Within HSE06 on r2SCAN+rVV10 geometries, an α-phase In₂Se₃ monolayer (-4% in-plane biaxial strain, relaxed starting from a polar phase, metal coordination number 4 in the lower sublayer and 6 in the upper) (remark: not checked against measurements; another form is lower than the polar one) is found to have an out-of-plane 2D polarization (positive upward) of -12.83 pC/m and a vacuum-to-vacuum electrostatic potential step (top minus bottom) of -1.449 V.
ML CuInP₂S₆ (CuInP₂S₆ prototype) (relaxed from a polar start, dipole pointing up) was studied in PBEsol in Quantum ESPRESSO on VASP's geometries (remark: not checked against measurements; another form is lower than the polar one), where its out-of-plane 2D polarization (positive upward) equals 3.660 pC/m.